At the r2SCAN+SOC level, Au2MnPt9 in P4/mmm (+1.5% (100) biaxial strain) shows a density of electronic states g(E) within roughly 0.4 eV on either side of the Fermi level of 0.841 states/eV per atom, a max. atomic spin moment ms of 4.009 μB and a largest single-atom μ_orb (magnitude) of 0.017 μB.
According to TASK, Ge2Te3 in P-31m has a density of electronic states g(E) within roughly 0.2 eV on either side of the Fermi level of 0.326 states/eV per atom.
At the MVS level, MgSe in R-3m shows a harmonic mean of the directional hole effective masses of 0.998 m_e.
According to mBJ, AlHO5Te in C2/c (remark: doubtful) has a harmonic mean of the directional hole effective masses of 4.891 m_e.
According to PBEsol, Co3CrTe4 in P-43m has a density of electronic states g(E) within roughly 0.2 eV on either side of the Fermi level of 0.929 states/eV per atom, a spin polarization ratio near the Fermi energy of 32.18 % and a max. atomic spin moment ms of 1.400 μB.
At the MACE-MPA-0 (machine-learned potential) level, CCrN5NbW4 in Pm shows a volume per atom of 9.9 A^3/atom.
According to PET-OMat-S (machine-learned potential), Au2FeN2Ni5 in I4/mmm has a formation energy per atom of -0.06 eV/atom.
According to rev-vdW-DF2, C22H12N2O2S in P-1 has a computed minimum direct band gap of 0.953 eV.
At the r²SCAN level, Al3Hf3NiPt2 in P-62m shows a lattice parameter a of 7.050 Å, a unit cell dimension c of 3.503 Å, a crystal density of 11.73 g/cm^3, an average nearest-neighbor distance ⟨dNN⟩ of 2.623 Å, a minimum distance from Hf to its nearest neighbors of 2.782 Å and a longest Hf bond length in the first coordination shell of 3.079 Å.
According to r²SCAN, Bi2Mn6Ni in P-62m (-3% equibiaxial strain in (10-10), other strain components zero) has a density of electronic states g(E) within roughly 0.2 eV on either side of the Fermi level of 0.278 states/eV per atom, a max. atomic spin moment ms of 4.052 μB, a strain energy of 14.28 meV per atom and an average in-plane stress (σxx + σyy)/2 (tensile > 0) of -4.349 GPa.
According to vdW-DF-cx, FePd (iron palladium) in R-3m has a volume per atom of 13.3 A^3/atom.
According to r²SCAN, Ag3Ga4Pt in R3 has a crystal density of 10.07 g/cm^3, an average nearest-neighbor distance ⟨dNN⟩ of 2.650 Å, a lattice parameter a of 7.199 Å, a unit cell dimension c of 8.787 Å and an avg. NN distance at the Ag site (13 neighbors) of 2.914 Å.
At the TM level, AlCo7 in Fm-3m (remark: doubtful: it includes the strain energy of another functional's geometry) shows a formation energy per atom of -0.08 eV/atom.
According to r²SCAN, ZnCd3SeTe3 in Amm2 has a formation energy per atom of -0.60 eV/atom.
At the PBEsol+U+SOC level, O2Y2Zr in I4/mmm (constrained to the La2ZrO2 lattice) shows a density of electronic states g(E) within roughly 0.2 eV on either side of the Fermi level of 1.064 states/eV per atom.
According to PBEsol+D3(BJ), SrCu4Ge3 in P4/mmm (on the lattice of SrAg4Ge3) has a density of electronic states g(E) within roughly 0.2 eV on either side of the Fermi level of 0.470 states/eV per atom.
At the r²SCAN level, BeCd5Te6 in P3m1 shows a lattice parameter a of 4.520 Å, a unit cell dimension c of 22.52 Å, a crystal density of 5.572 g/cm^3, an average nearest-neighbor distance ⟨dNN⟩ of 2.743 Å, a minimum distance from Cd to its nearest neighbors of 2.813 Å and a longest Cd bond length in the first coordination shell of 2.834 Å.
At the r²SCAN level, CaLuSSe in P4mm shows a formation energy per atom of -2.12 eV/atom.
At the PET-OMAD-S (machine-learned potential) level, K2N2Cl in C2/m (+2.25% uniaxial strain along [100]) shows a volume per atom of 23.5 A^3/atom.
According to PBEsol, BaLaO6Sn2 in P4/mmm has a volume per atom of 14.5 A^3/atom.
At the PET-MAD-S 1.6 (machine-learned potential) level, Nb2Al3 in Cmcm shows a volume per atom of 16.3 A^3/atom.
At the r2SCAN+rVV10 level, HgSeSnTe in P63mc shows a formation energy per atom of -0.14 eV/atom.
According to PBEsol, Cd4Ga6O12S in I-43m has a harmonic mean of the directional hole effective masses of 0.756 m_e and a median energy of optical transitions of 7.508 eV.
According to SOGGA11, C10H6O6 in C2/c (at a pressure of 6 GPa) has a computed Eg of 2.09 eV.